ordered In0.6Al0.4P0.6As0.4 (#160), at p = 6 GPa | HSE06 | ΔV/V0: -6.944 %
Pd2NiRu5 (#139) | PBEsol | formation energy per atom: 0.2 eV atom⁻¹